According to HSE06+D3(BJ), Sb(Ta) in tantalum tetrachloride (C2/m, No. 12) (1 of 12 replaced) has a computed widest gap near the Fermi level of 1.814 eV and a computed gap between filled and empty levels of 1.814 eV.

According to DFT (r2SCAN), Te(As) (6-fold site) in BaSrCdAs₂ (Cmc2₁, No. 36) (1 of 12 replaced) has a computed widest gap near the Fermi level of 1.016 eV and a computed gap between filled and empty levels of 0.000 eV.

At the hybrid DFT (HSE06) level, Na₃GaI₄ (I4/mmm, No. 139) shows a computed widest gap near the Fermi level of 2.768 eV and a computed gap between filled and empty levels of 2.768 eV.

According to hybrid DFT (HSE06), I(S) (site 2 of 6) in Cd₃Zn₅S₆Te₂ (P3m1, No. 156) (1 of 18 replaced) has a computed widest gap near the Fermi level of 0.795 eV and a computed gap between filled and empty levels of 0.000 eV.

According to CAM-B3LYP, a neutral Se vacancy (site 1 of 3) in Cd3ZnSe3Te (Pmm2) (32-atom cell) has a computed widest gap near the Fermi level of 4.195 eV and a computed gap between filled and empty levels of 4.195 eV.

According to HISS, As(O) in cubic strontium titanate (Pm3̄m, No. 221) (1 of 24 replaced) (remark: doubtful: the cell's symmetry or starting geometry may have kept it from a lower structure) has a computed widest gap near the Fermi level of 1.147 eV and a computed gap between filled and empty levels of 0.000 eV. Measurements on undoped SrTiO3 (Pm-3m) find a band gap of 3.2 eV (298 K).

According to GAM, Se(S) (next to 1 Ag, 3 Ba and 2 Bi) in Ba₂Ag₅BiS₆ (C2/m, No. 12) (1 of 18 replaced) has a computed widest gap near the Fermi level of 1.612 eV and a computed gap between filled and empty levels of 1.612 eV.

At the DD-r²SCANH+SOC level, Lu substituting for Y in SrYAuSe3 (Cmcm) (16.7% Lu) shows a computed widest gap near the Fermi level of 2.303 eV and a computed gap between filled and empty levels of 2.303 eV.

At the DFT (r2SCAN) level, Cl(Se) (site 2 of 3) in Rb₂Sb₂SSe₃ (P1, No. 1) (1 of 12 replaced) shows a computed widest gap near the Fermi level of 0.975 eV and a computed gap between filled and empty levels of 0.975 eV.

At the HISS level, Ca₂Au₄SO₇ (P1, No. 1) (middle one of the dopant pairs) shows a computed widest gap near the Fermi level of 3.489 eV and a computed gap between filled and empty levels of 3.489 eV.

According to hybrid DFT (HSE06), Se(I) (3-fold site) in SrIn₂I₄ (C2/m, No. 12) (1 of 20 replaced) has a computed widest gap near the Fermi level of 1.843 eV, a net spin moment of the cell of 1 μB and a largest spin moment on one atom of 0.149 μB.

At the DD-PBE0 level, Re(Mg) in post-perovskite magnesium metasilicate (25% Re substitution) shows a computed widest gap near the Fermi level of 3.904 eV, a computed gap between filled and empty levels of 3.904 eV, a net spin moment of the cell of 1 μB and a largest spin moment on one atom of 0.563 μB. Experimentally, undoped MgSiO3 (enstatite, Pbca) has a band gap of 8.8 eV (300 K, normal-incidence specular reflectance).